Computed values

crystal	space group	case	theory	remark	result
Ta2MoW3	Cmmm	-	MACE-MPA-0 (machine-learned potential)	-	bulk modulus 320 GPa
monoclinic SrCaTi$_2$SnO$_8$	No. 8	-	r2SCAN	doubtful: the cell and its end members may not have kept one structure	energy of mixing from Ca2Ti2SnO8 and Sr2Ti2SnO8 in the C2/m structure 6.222 meV/atom
B2 IrAl	-	+0.75% biaxial strain in the (110) plane	M06-SX	-	volume 13.4 Å³ per atom
trigonal ordered Cs$_{0.5}$Rb$_{1.5}$KAs	No. 156	-1% uniaxial strain along [0001]	r2SCAN	-	mean transverse strain 0.181 %
tetragonal SrMgZnGa$_2$	No. 119	+1.5% biaxial strain in the (110) plane, other dimensions held	r²SCAN+SOC	-	density of states within about 0.2 eV of the Fermi level 0.413 states/eV per atom; energy relative to the unstrained cell 3.639 meV/atom; mean in-plane stress, positive in tension 1.710 GPa
SnSi9	Imm2	-	HSE12	doubtful	electron effective mass 0.27 electron masses
monoclinic ordered HgBr$_{1.5}$I$_{0.5}$	No. 8	-	r²SCAN+D3(BJ)	-	electron effective mass 0.41 electron masses
trigonal ScGa$_4$AlP$_6$	No. 156	-	r2SCAN	-	lattice constant a 3.890 Å; lattice constant c 19.42 Å; density 3.502 g/cm³; mean distance to the nearest neighbour 2.379 Å